Computed values

Cs$_{2}$SnH$_{6}$ [P-3m1, trigonal] / DFT-PBEsol (remark: without LO-TO splitting) / ω$_{max}$(Γ) 1522 cm-1
B$_{4}$N$_{2}$PAs [R3m, rhombohedral] / SevenNet-l3i5 (machine-learned potential) (remark: doubtful: it relaxed to a cell whose proportions differ from the given one's by over 8%; without LO-TO splitting) / ω$_{max}$(Γ) 1088 cm-1